## C15 Laves phase TaV$_2$
vdW-DF3-opt1 results
D(E) averaged from about 0.4 eV below to about 0.4 eV above E$_F$: 1.345 states/eV per atom

## Co4PdNi in P3m1, (11-20) surface, 7.6 Å film
SOGGA results
vacuum work function: 4.5 eV